First-principles data

[HSE06 on r²SCAN geometries] amorphous In-Ga-Zn oxide (In:Ga:Zn = 3:2:1), O atom (neighbours Ga at 1.88 Å (which has 4 O), Zn at 2.01 Å (4 O), In at 2.38 Å (6 O), In at 2.51 Å (6 O); 3.45 Å from the defect) at an O vacancy holding one H (charge 0; as H on metal; the missing O was bonded to 4 In; nearest metals In at 2.1 Å, In at 2.1 Å, In at 2.1 Å, In at 2.6 Å and In at 2.9 Å) (remark: a learned potential made the glass; it may ionize in a larger cell; this form is never the stable one in HSE06): site-projected s spin magnetisation (PAW sphere) = 0.010 electrons, p-orbital spin population in the atom's PAW sphere = 0.087 electrons
[r2SCAN meta-GGA] low-density a-InGaZnO4 (ρ = 5.24 g/cm³), H atom (neighbours In at 1.78 Å (which has 4 O), Zn at 1.88 Å (4 O); nearest O at 2.44 and 2.65 Å) at an O vacancy holding one H (charge 0; as H on metal; the missing O was bonded to 2 In and 2 Zn; nearest metals In at 2.0 Å, Zn at 2.2 Å, Zn at 2.2 Å, In at 2.2 Å and Ga at 2.7 Å) (remark: a learned potential made the glass; it may ionize in a larger cell; this form is never the stable one in HSE06): site-projected s spin magnetisation (PAW sphere) = 0.006 electrons
[LAK on r²SCAN geometries] a-InZnO (In:Zn = 1:2), H atom (neighbours Zn at 1.64 Å (which has 3 O), Zn at 1.73 Å (3 O); nearest O at 2.58 and 2.68 Å) at an O vacancy with one H 3.9 Å away (charge 0; as H on metal; the missing O was bonded to 1 In and 3 Zn; the metals nearest to the vacant site are In at 1.9 Å, Zn at 1.9 Å, In at 2.4 Å, In at 2.6 Å and Zn at 3.2 Å) (remark: a learned potential made the glass; it may ionize in a larger cell; this form is never the stable one in HSE06): site-projected s spin magnetisation (PAW sphere) = 0.002 electrons
[LAK on r²SCAN geometries] amorphous oxide with a metal composition of In:Ga:Zn = 1:2:1, Ga atom (neighbours O at 1.87, 1.88, 1.90 and 2.02 Å; nearest metal Zn at 2.83 Å; 1.85 Å from the defect) at an O vacancy with one H 3.7 Å away (charge 0; as H on metal; the missing O was bonded to 1 In and 2 Ga; the metals nearest to the vacant site are In at 1.7 Å, Ga at 1.8 Å, In at 2.7 Å, Ga at 2.8 Å and Ga at 3.2 Å) (remark: a learned potential made the glass; it may ionize in a larger cell; this form is never the stable one in HSE06): site-projected s spin magnetisation (PAW sphere) = 0.045 electrons, p-orbital spin population in the atom's PAW sphere = 0.041 electrons, spin-up minus spin-down d occupation in the atom's PAW sphere = 0.011 electrons
[r2SCAN meta-GGA] amorphous Ga2O3, Ga atom (neighbours O at 1.86, 1.87, 1.88 and 1.98 Å; H at 1.97 Å; nearest metal Ga at 2.91 Å; 1.97 Å from the defect) at an O vacancy holding one H (charge 0; as H on metal; the missing O was bonded to 3 Ga; nearest metals Ga at 1.5 Å, Ga at 1.7 Å, Ga at 2.7 Å, Ga at 2.8 Å and Ga at 3.4 Å) (remark: a learned potential made the glass; this form is never the stable one in HSE06): site-projected s spin magnetisation (PAW sphere) = 0.011 electrons, p-orbital spin population in the atom's PAW sphere = 0.012 electrons, spin-up minus spin-down d occupation in the atom's PAW sphere = 0.007 electrons
[LAK on r²SCAN geometries] a-GaZnO (Ga:Zn = 2:1), O atom (neighbours Ga at 1.90 Å (which has 4 O), Ga at 1.91 Å (5 O), Ga at 1.94 Å (3 O); 3.02 Å from the defect) at an O vacancy holding one H (charge 0; as H on metal; the missing O was bonded to 2 Ga and 2 Zn; nearest metals Zn at 1.9 Å, Ga at 2.0 Å, Zn at 2.4 Å, Ga at 2.4 Å and Zn at 3.4 Å) (remark: a learned potential made the glass; it may ionize in a larger cell; this form is never the stable one in HSE06): site-projected s spin magnetisation (PAW sphere) = 0.011 electrons, p-orbital spin population in the atom's PAW sphere = 0.042 electrons
[r2SCAN meta-GGA] amorphous Ga-Zn oxide (Ga:Zn = 1:2), Ga atom (neighbours O at 1.85, 1.92, 1.94, 2.05 and 2.08 Å; nearest metal Ga at 2.79 Å; 5.01 Å from the defect) at an O vacancy holding one H (charge 0; as H on metal; the missing O was bonded to 4 Zn; nearest metals Zn at 1.5 Å, Zn at 1.6 Å, Zn at 1.8 Å, Zn at 2.4 Å and Zn at 3.5 Å) (remark: a learned potential made the glass; this form is never the stable one in HSE06): site-projected s spin magnetisation (PAW sphere) = 0.002 electrons, p-orbital spin population in the atom's PAW sphere = 0.002 electrons, spin-up minus spin-down d occupation in the atom's PAW sphere = 0.001 electrons
[LAK on r²SCAN geometries] amorphous oxide with a metal composition of In:Ga:Zn = 1:4:1, O atom (neighbours Ga at 1.90 Å (which has 4 O), Zn at 1.99 Å (3 O), Zn at 2.12 Å (4 O), Ga at 2.34 Å (4 O); 2.42 Å from the defect) at an O vacancy (charge +1; the missing O was bonded to 2 Ga and 1 Zn; nearest metals Ga at 1.7 Å, Zn at 1.7 Å, Ga at 2.9 Å, Ga at 3.1 Å and Ga at 3.3 Å) (remark: a learned potential made the glass; this form is never the stable one in HSE06): site-projected s spin magnetisation (PAW sphere) = 0.017 electrons, p-orbital spin population in the atom's PAW sphere = 0.122 electrons
[r2SCAN meta-GGA] a-GaZnO (Ga:Zn = 1:5), Zn atom (neighbours O at 1.93, 1.96 and 1.98 Å; H at 1.76 Å; nearest metal Ga at 2.97 Å; 1.76 Å from the defect) at an O vacancy holding one H (charge 0; as H on metal; the missing O was bonded to 2 Ga and 1 Zn; nearest metals Ga at 1.8 Å, Ga at 1.8 Å, Zn at 1.9 Å, Zn at 3.3 Å and Zn at 3.4 Å) (remark: a learned potential made the glass; it may ionize in a larger cell; this form is never the stable one in HSE06): site-projected s spin magnetisation (PAW sphere) = -0.002 electrons, p-orbital spin population in the atom's PAW sphere = 0.001 electrons, spin-up minus spin-down d occupation in the atom's PAW sphere = 0.009 electrons
[HSE06 on r²SCAN geometries] a-InZnO (In:Zn = 5:1), In atom (neighbours O at 2.04, 2.04 and 2.15 Å; nearest metal Zn at 3.13 Å; 2.71 Å from the defect) with the most spin in its sphere at an O vacancy holding one H (charge 0; as H on metal; the missing O was bonded to 4 In; nearest metals In at 1.8 Å, In at 2.4 Å, In at 2.7 Å, In at 2.7 Å and Zn at 3.4 Å) (remark: a learned potential made the glass; it may ionize in a larger cell; this form is never the stable one in HSE06): site-projected s spin magnetisation (PAW sphere) = 0.128 electrons, p-orbital spin population in the atom's PAW sphere = 0.091 electrons, spin-up minus spin-down d occupation in the atom's PAW sphere = 0.004 electrons
[LAK on r²SCAN geometries] a-InGaO (In:Ga = 1:2), Ga atom (neighbours O at 1.81, 1.85 and 1.90 Å; H at 1.58 Å; nearest metal In at 2.95 Å; 1.58 Å from the defect) at an O vacancy holding one H (charge 0; as H on metal; the missing O was bonded to 1 In and 3 Ga; nearest metals Ga at 1.4 Å, Ga at 2.2 Å, In at 2.3 Å, Ga at 2.7 Å and Ga at 3.3 Å) (remark: a learned potential made the glass; it may ionize in a larger cell; this form is never the stable one in HSE06): site-projected s spin magnetisation (PAW sphere) = 0.047 electrons, p-orbital spin population in the atom's PAW sphere = 0.047 electrons, spin-up minus spin-down d occupation in the atom's PAW sphere = 0.000 electrons
[HSE06 on r²SCAN geometries] a-InGaO (In:Ga = 3:1), O atom (neighbours Ga at 1.85 Å (which has 3 O), In at 2.23 Å (5 O), In at 2.27 Å (6 O); 3.12 Å from the defect) at an O vacancy with one H 2.6 Å away (charge 0; as H on metal; the missing O was bonded to 2 In and 1 Ga; the metals nearest to the vacant site are Ga at 1.9 Å, In at 2.3 Å, In at 2.3 Å, Ga at 3.0 Å and In at 3.4 Å) (remark: a learned potential made the glass; this form is never the stable one in HSE06): site-projected s spin magnetisation (PAW sphere) = 0.006 electrons, p-orbital spin population in the atom's PAW sphere = 0.069 electrons
[r2SCAN meta-GGA] amorphous oxide with a metal composition of In:Ga:Zn = 1:3:6, H atom (neighbours Zn at 1.63 Å (which has 3 O), Zn at 1.70 Å (3 O); nearest O at 2.79 and 2.89 Å) at an O vacancy holding one H (charge 0; as H on metal; the missing O was bonded to 4 Zn; nearest metals Zn at 1.8 Å, Zn at 2.2 Å, Zn at 2.8 Å, Zn at 2.9 Å and In at 3.4 Å) (remark: a learned potential made the glass; it may ionize in a larger cell; this form is never the stable one in HSE06): site-projected s spin magnetisation (PAW sphere) = 0.004 electrons
[HSE06 on r²SCAN geometries] amorphous In-Ga-Zn oxide (In:Ga:Zn = 4:2:3), In atom (neighbours O at 2.04, 2.10 and 2.12 Å; nearest metal Ga at 3.12 Å; 1.94 Å from the defect) with the most spin in its sphere at an O vacancy holding one H (charge 0; as H on metal; the missing O was bonded to 2 In and 2 Zn; nearest metals In at 1.9 Å, Zn at 2.2 Å, In at 2.3 Å, Zn at 2.3 Å and In at 3.3 Å) (remark: a learned potential made the glass; this form is never the stable one in HSE06): site-projected s spin magnetisation (PAW sphere) = 0.129 electrons, p-orbital spin population in the atom's PAW sphere = 0.083 electrons, spin-up minus spin-down d occupation in the atom's PAW sphere = 0.005 electrons
[r2SCAN meta-GGA] amorphous oxide with a metal composition of In:Ga:Zn = 2:3:1, Zn atom (neighbours O at 1.96, 2.06, 2.12 and 2.22 Å; H at 1.73 Å; nearest metal In at 2.87 Å; 1.73 Å from the defect) at an O vacancy with one H 2.3 Å away (charge 0; as H on metal; the missing O was bonded to 2 In and 1 Ga; the metals nearest to the vacant site are Ga at 1.6 Å, In at 1.9 Å, In at 3.3 Å, In at 3.4 Å and Ga at 3.6 Å) (remark: a learned potential made the glass; this form is never the stable one in HSE06): site-projected s spin magnetisation (PAW sphere) = 0.002 electrons, p-orbital spin population in the atom's PAW sphere = 0.002 electrons, spin-up minus spin-down d occupation in the atom's PAW sphere = 0.003 electrons